Calculated properties

PtNiB2 [Pmn21, No. 31] by PBEsol => ΔE_f -0.12 eV atom⁻¹
Hf2MoPt [Fm-3m, No. 225] by PBEsol+DMFT => max. long-lived d moment (PM state) 0.000 μ_B, instantaneous d-shell moment (maximum over sites) 1.641 μ_B, quasiparticle mass renormalization 1.022
NdHI2 [P63/mmc, No. 194] by SCAN+rVV10 => directional harmonic mean hole mass ⟨1/m_h*⟩⁻¹ 2.129 m0, highest spin moment of any atom 2.710 μ_B
Sr2PtO4 [Cmmm, No. 65] by PBEsol (remark: without LO-TO splitting) => highest optical phonon frequency at Γ 525 1/cm
Rh2ZnAl [P4/mmm] by PBEsol => bulk resistivity × MFP, directional mean 11.79 10⁻¹⁶ Ω m², ρλ figure of merit for basal-plane transport 11.29 10⁻¹⁶ Ω m², product of resistivity and electron mean free path along the c direction 12.91 10⁻¹⁶ Ω m², Poisson's ratio (Voigt–Reuss–Hill average) 0.285, longitudinal wave velocity of the polycrystalline aggregate 6.051 km/s, polycrystalline transverse sound velocity 3.316 km/s
Mg3Te2S [Cc, No. 9], biaxially strained by +1.5% in the (001) plane, cell otherwise fixed by PBEsol => theoretical band gap 2.06 eV
Cu3InGa2Te6 [Cm] by BEEF-vdW => N(E) within ~0.4 eV of E_F 0.217 states/eV per atom, mixing energy relative to CuGaTe2 and CuInTe2 in the R3m structure 0.199 meV atom⁻¹
ordered Mg0.25Zn0.75Se [Pm, No. 6] by r²SCAN+D3(BJ)-ATM => static dielectric constant 8.6
ordered In0.8Ga0.2P0.4Sb0.6 [R3m, No. 160] by PBEsol (remark: without LO-TO splitting) => highest optical phonon frequency at Γ 306 1/cm
Mg3GeS4 [I-42m, No. 121], lattice parameters set to Mg3GeSe4 values by r2SCAN (remark: without LO-TO splitting) => highest optical phonon frequency at Γ 268 1/cm
Sc4SeTe5 [R-3m] by HISS => theoretical band gap 1.13 eV
CsRbAgSb [Ama2, No. 40] by r2SCAN => distance from Ag to its farthest first-shell neighbor 2.698 Å